Calculated properties

We ran r2SCAN on Ca4IrBi (C2/c) and found that its spin polarisation P(EF) is 11 %.

When Mg2 Ni1 Pd9 (P4/mmm) is calculated with r2SCAN, the spin polarisation P(EF) is -20 %.

We ran r²SCAN+rVV10 on La6CBi2 (Fm-3m) and found that its spin polarisation P(EF) is 10 %.

When Rb3CuF7 (P4/mbm) is calculated with r2SCAN, the spin polarisation P(EF) is -28 %.

We ran r2SCAN on SrLa2Ru (R3m) and found that its spin polarisation P(EF) is 21 %.

When Mg1 Nb1 O6 Te1 (P-31c) is calculated with r2SCAN, the spin polarisation P(EF) is 91 %.

We ran r2SCAN on Co1 Pt2 Zn1 (P4/mmm) and found that its spin polarisation P(EF) is -25 %.